Computed values

An O atom (bonded to 1 In, 1 Ga and 1 Zn; 3.86 Å from the defect) at an O vacancy (charge +2; the missing O was bonded to 1 In, 1 Ga and 1 Zn; nearest metals Zn at 2.4 Å, In at 2.5 Å, Ga at 2.7 Å, Zn at 3.0 Å and In at 3.2 Å) in amorphous InGaZnO4 of low density (5.53 g/cm³) was studied in r²SCAN (remark: not checked against measurements; a learned potential made the glass; without the cell's charged background, about 0.2 eV higher per unit of positive charge; with the core hole its sign may differ), where its O 1s BE shift (initial state only) vs. mean O BE of the defect-free film equals -0.22 eV and its initial-state contribution to the O 1s binding energy shift, referenced to the same atom with no defect present equals -0.21 eV.